DFT results

Within LAK, LuAlWO6 (space group P312) is found to have a me* of 1.24 m_0.
Ga2AlPAs2 (space group I-4m2) was studied in DFT (PBEsol), where its me* equals 0.08 m_0.
Within DFT (PBEsol), Fr4BiAsSb4 (space group Fmm2) (remark: doubtful: the gap is so narrow that the bands may be inverted) is found to have a me* of 0.50 m_0.
SnSiO4 (space group P2221) was studied in AM05, where its me* equals 0.71 m_0.